polar orthorhombic (Pca21) ZrO2 with Y on 6.25% of the cation sites and compensating vacancies on 1.56% of the O sites, (001) film at -2% biaxial strain, one quasi-random Zr30Y2O63 cell
functional: r²SCAN+rVV10
remark: not checked against measurements
calculated band-gap energy (counting any defect levels): 3.74 eV

4-layer stack of H-MoTe2 in AbA CaC BcB CbC stacking, stacking order: bottom → top, anions: uppercase
functional: rev-vdW-DF2
remark: not checked against measurements
calculated band-gap energy: 0.81 eV

GaN in the NaCl (B1) structure containing 25% zinc and 25% zirconium on the metal sites, σ = 0, single SQS configuration, Ga24Zn12Zr12N48
functional: HSE06 on r²SCAN+rVV10 geometries
remark: this method missed its lab check
calculated band-gap energy (counting any defect levels): 2.58 eV

wurtzite-structure GaN, (0001)-oriented film at 0% biaxial strain, lowest unconstrained polarization-switching path found for 48 formula units
functional: HSE06 on r²SCAN+rVV10 geometries
calculated band-gap energy (at the transition state): 3.15 eV

Sc-doped monoclinic HfO2 (P21/c) with Sc on 6.25% of cation sites and charge-compensating vacancies on 1.56% of O sites, in-plane lattice fixed to the polar phase's (111) plane at +3% biaxial strain, most stable orientation of this phase, one Hf30Sc2O63 special quasirandom structure
functional: LDA
remark: not checked against measurements
calculated band-gap energy (counting any defect levels): 3.65 eV

In-substituted wurtzite Al0.83Sc0.17N (2.08% cation-site substitution), zero external stress, single Al39Sc8InN48 SQS cell, concerted ferroelectric switching via layered hexagonal geometry
functional: HSE06 on r²SCAN+rVV10 geometries
calculated band-gap energy (at the transition state): 3.57 eV

perovskite SrTiO3 with 4 Sr replaced by Ca in a supercell of 8 formula units, +2% biaxially strained (110) film, modeled by one quasi-random P1 supercell
functional: HSE06 on r²SCAN+rVV10 geometries
remark: not checked against measurements; for one orientation of the dopants
calculated band-gap energy: 3.74 eV

Lu-doped monoclinic ZrO2 (P21/c) with Lu on 6.25% of cation sites and charge-compensating vacancies on 1.56% of O sites, in-plane lattice fixed to the polar phase's (111) plane at +2% biaxial strain, most stable orientation of this phase, one Zr30Lu2O63 special quasirandom structure
functional: HSE06 on r²SCAN+rVV10 geometries
remark: not checked against measurements
calculated band-gap energy (counting any defect levels): 5.06 eV

wurtzite GaN with zirconium substituted on 6.25% of cation sites and a compensating cation-vacancy concentration of 2.08% of cation sites, zero external stress, single Ga44Zr3N48 SQS cell, concerted ferroelectric switching via layered hexagonal geometry
functional: HSE06 on r²SCAN+rVV10 geometries
calculated band-gap energy (at the transition state): 2.63 eV

wurtzite GaN co-doped with Zn (8.33% of cation sites) and Nb (4.17% of cation sites), zero pressure, single Ga42Zn4Nb2N48 SQS realization, lowest switching path found with all atoms free to move independently, 48 f.u.
functional: HSE06 on r²SCAN+rVV10 geometries
calculated band-gap energy (at the transition state): 2.96 eV

(100) 180° domain wall in orthorhombic Pca21 HfO2, with the tetragonal pattern reversed and the polar layers in register, strained across the polar axis by 0% along a and +1.5% along b
functional: r²SCAN+rVV10
remark: not checked against measurements
calculated band-gap energy (of a single domain, on the supercell's k-mesh): 4.96 eV
calculated band-gap energy (with the walls, on the supercell's k-mesh): 4.94 eV
VBM shift relative to a single domain: -0.03 eV
conduction band offset relative to a single domain: -0.05 eV

P42/nmc-phase HfO2 whose cation sites are 12.5% Gd and whose O sites are 3.12% vacant, the vacancies compensating the dopant, in-plane lattice fixed to the polar phase's (001) plane at 0% biaxial strain, most stable orientation of this phase, one Hf28Gd4O62 special quasirandom structure
functional: LDA
remark: not checked against measurements; the tetragonal cell is distorted, and is tetragonal only on average; 4f levels left out
calculated band-gap energy (counting any defect levels): 4.12 eV

P42/nmc-phase Hf0.5Zr0.5O2 whose cation sites are 3.12% Sr and whose O sites are 1.56% vacant, the vacancies compensating the dopant, σ = 0, single SQS configuration, Zr16Hf15SrO63
functional: LDA
remark: not checked against measurements; the tetragonal cell is distorted, and is tetragonal only on average
calculated band-gap energy (counting any defect levels): 3.99 eV

wurtzite GaN co-doped with Mg (25% of cation sites) and Si (25% of cation sites), zero pressure, single Ga24Mg12Si12N48 SQS realization, lowest switching path found with all atoms free to move independently, 48 f.u.
functional: HSE06 on r²SCAN+rVV10 geometries
calculated band-gap energy (at the transition state): 2.92 eV

Gd-substituted wurtzite GaN (8.33% cation-site substitution), (0001) film, +1% epitaxial strain, one Ga44Gd4N48 SQS supercell
functional: r2SCAN
remark: the same calculation in HSE06 missed its lab check; 4f levels left out
calculated band-gap energy (counting any defect levels): 2.17 eV

TiO2:Sc,Cl (rutile, 1 Sc_Ti + 1 Cl_O in 8 f.u.), most stable configuration found, cell and ions fully relaxed, Cm symmetry
functional: HSE06 on r²SCAN+rVV10 geometries
remark: not checked against measurements
calculated band-gap energy: 3.55 eV

P42/nmc-phase ZrO2 whose cation sites are 6.25% Gd and whose O sites are 1.56% vacant, the vacancies compensating the dopant, in-plane lattice fixed to the polar phase's (111) plane at -2% biaxial strain, most stable orientation of this phase, one Zr30Gd2O63 special quasirandom structure
functional: LDA
remark: not checked against measurements; 4f levels left out
calculated band-gap energy (counting any defect levels): 3.91 eV

polar o-phase of Hf0.5Zr0.5O2 (Pca2_1) with Ge substituting 3.12% of the cations and 1.56% of the O sites left vacant without charge compensation, no applied stress, one quasirandom Zr16Hf15GeO63 supercell, single-domain homogeneous reversal, Pbcm-mediated, O crossing from one side of the cation planes to the other
functional: HSE06 on r²SCAN+rVV10 geometries
calculated band-gap energy (at the transition state): 3.94 eV

(100) 180° domain wall in orthorhombic Pca21 ZrO2, with the tetragonal pattern reversed and the polar layers in register, at -2% biaxial strain across the polar axis
functional: HSE06 on r²SCAN+rVV10 geometries
remark: not checked against measurements
calculated band-gap energy (of a single domain, on the supercell's k-mesh): 5.50 eV
calculated band-gap energy (with the walls, on the supercell's k-mesh): 5.32 eV
VBM shift relative to a single domain: 0.10 eV
conduction band offset relative to a single domain: -0.08 eV

tetragonal (P42/nmc) ZrO2 with Ta on 6.25% of the cation sites and N on 3.12% of the anion sites, stress-free, one quasi-random Zr30Ta2O62N2 cell
functional: r²SCAN+rVV10
remark: not checked against measurements
calculated band-gap energy (counting any defect levels): 4.12 eV

monoclinic (P21/c) ZrO2 with Ga on 12.5% of the cation sites and compensating vacancies on 3.12% of the O sites, clamped to the polar phase's (001) plane at -2% biaxial strain, in its own lowest orientation, one quasi-random Zr28Ga4O62 cell
functional: HSE06 on r²SCAN+rVV10 geometries
remark: not checked against measurements
calculated band-gap energy (counting any defect levels): 5.29 eV

perovskite SrTiO3 with 2 Ga for Ti and 1 O vacancy in 8 formula units, lowest arrangement found, stress-free, space group Pmm2
functional: DD-PBE0 on r²SCAN+rVV10 geometries
remark: not checked against measurements; its symmetry isn't settled
calculated band-gap energy: 3.40 eV

a parallel bilayer of MoS2 in AbA BcB stacking, at -4% biaxial strain, sites lettered from the bottom, anions in capitals
functional: r²SCAN+rVV10
remark: not checked against measurements
calculated band-gap energy: 1.68 eV

(001)-oriented rock-salt MgO/CaO superlattice, periodic 3/1 stack of cation planes, vanishing stress tensor, sp. gr. P4/mmm
functional: HSE06 on r²SCAN+rVV10 geometries
remark: not checked against measurements
calculated band-gap energy: 5.59 eV

RbTaO3 adopting a defect-pyrochlore lattice, stress-free, space group Fd-3m
functional: HSE06 on r²SCAN+rVV10 geometries
remark: not checked against measurements; the defect-pyrochlore cell's phonons weren't tested
calculated band-gap energy: 4.81 eV

La-substituted wurtzite GaN (16.7% cation-site substitution), biaxially strained (0%) (0001) film, single Ga40La8N48 SQS, coherent polarization reversal through the layered hexagonal phase
functional: HSE06 on r²SCAN+rVV10 geometries
calculated band-gap energy (at the transition state): 2.16 eV

180° ferroelectric domain wall lying in the (21-30) plane of wurtzite CdS, IDB* structure, kink-kink separation 2.5 cells, kink-mediated wall motion using the existing kinks, ε_biax = +3% (⊥ polar axis)
functional: HSE06 on r²SCAN+rVV10 geometries
remark: not checked against measurements; small changes of the gap are unreliable
calculated band-gap energy (of a single domain, on the supercell's k-mesh): 2.05 eV
calculated band-gap energy (with the walls, on the supercell's k-mesh): 2.05 eV
VBM shift relative to a single domain: 0.02 eV
conduction band offset relative to a single domain: 0.01 eV

perovskite SrTiO3 with 1 Ti for Sr and 1 Sr vacancy in 4 formula units, lowest arrangement found, stress-free, space group P1
functional: DD-PBE0 on r²SCAN+rVV10 geometries
remark: not checked against measurements
calculated band-gap energy: 4.43 eV

Sr-substituted polar orthorhombic ZrO2 with Sr on 3.12% of cation sites and 1.56% of the O sites vacant to compensate it, (001) film with ε_xx = ε_yy = +2% in the film plane, one Zr31SrO63 SQS supercell, homogeneous reversal, former spacer layers carrying the polarization afterwards and former polar layers acting as spacers
functional: HSE06 on r²SCAN+rVV10 geometries
calculated band-gap energy (at the transition state): 5.07 eV

layered hexagonal (held flat) GaN with Sc on 50% of the cation sites, clamped to the wurtzite phase's (0001) plane at 0% biaxial strain, one quasi-random Ga24Sc24N48 cell
functional: HSE06 on r²SCAN+rVV10 geometries
remark: this method missed its lab check
calculated band-gap energy (counting any defect levels): 2.54 eV

Zn-doped wurtzite Al0.75Sc0.25N with 18.8% cation substitution and compensating N vacancies on 6.25% of N sites, σ = 0, single SQS configuration, Al27Sc12Zn9N45
functional: r2SCAN
remark: the same calculation in HSE06 missed its lab check
calculated band-gap energy (counting any defect levels): 1.54 eV

rutile phase of TiO2, (001)-oriented film strained by 50% of its lattice mismatch with WO2, I-4 phase
functional: HSE06 on r²SCAN+rVV10 geometries
remark: not checked against measurements
calculated band-gap energy: 3.57 eV